- MgRhCuAu (Pmmm), (010) surface, ending in RhCu over MgAu: r2SCAN vacuum work function 4.80 eV
- Sr3Ca3Au4 (Amm2), (010) surface plane, Au termination above 2 Ca: r2SCAN vacuum work function 3.01 eV